* orthorhombic Ga5 In1 N1 P1 Sb4 [Pmm2]: r²SCAN (remark: without LO-TO splitting) highest zone-center phonon frequency 578 cm-1
* hexagonal N2 Ta1 Y1 [P63/mmc]: GGA-PBEsol (remark: without LO-TO splitting) highest zone-center phonon frequency 660 cm-1
* orthorhombic Al3 Ni2 [Cmmm]: EAM (force field) (remark: doubtful: it relaxed to a cell whose proportions differ from the given one's by over 8%; without LO-TO splitting) highest zone-center phonon frequency 288 cm-1
* rhombohedral Bi1 Mg2 N1 [R-3m]: GGA-PBEsol (remark: without LO-TO splitting) highest zone-center phonon frequency 451 cm-1
* monoclinic Ba1 Sn2 Te4 Tl2 [C2/m]: GGA-PBEsol (remark: without LO-TO splitting) highest zone-center phonon frequency 144 cm-1
* tetragonal Au4 Ba1 Pt2 [I4/mmm]: MACE-MPA-0 (machine-learned potential) (remark: without LO-TO splitting) highest zone-center phonon frequency 146 cm-1
* monoclinic Bi1 C2 O3 [C2/m], -2.4% (100) biaxial strain: HSE06+D3 (remark: without LO-TO splitting) highest zone-center phonon frequency 1900 cm-1
* trigonal Mg1 Mo1 O6 Te1 [P312]: LDA+U (remark: without LO-TO splitting) highest zone-center phonon frequency 716 cm-1
* PbHg3ZnTe5 [R3m], on the lattice of CdHg3ZnTe5: PET-OMAD-S (machine-learned potential) (remark: without LO-TO splitting) highest zone-center phonon frequency 193 cm-1
* tetragonal Cu4 Ti3 [I4/mmm], biaxially strained by +2% in the (001) plane, cell otherwise fixed: PET-OMat-S (machine-learned potential) (remark: without LO-TO splitting) highest zone-center phonon frequency 298 cm-1
* rhombohedral Cd2 Hg1 Te4 Zn1 [R3m]: GGA-PBEsol (remark: without LO-TO splitting) highest zone-center phonon frequency 180 cm-1
* CaMgSe2 [R3m]: GGA-PBEsol (remark: without LO-TO splitting) highest zone-center phonon frequency 306 cm-1
* triclinic O11 Sc2 Si3 Sn1 [P1]: SevenNet-l3i5+D3(BJ) (machine-learned potential) (remark: without LO-TO splitting) highest zone-center phonon frequency 1050 cm-1
* tetragonal Al3 Mn1 Rh2 [P4/mmm]: HSE (remark: without LO-TO splitting) highest zone-center phonon frequency 395 cm-1
* cubic Au1 Cd1 Ga1 La1 [F-43m]: GGA-PBEsol (remark: without LO-TO splitting) highest zone-center phonon frequency 150 cm-1
* Cs2HfCl6 [Fm-3m]: HISS (remark: without LO-TO splitting) highest zone-center phonon frequency 334 cm-1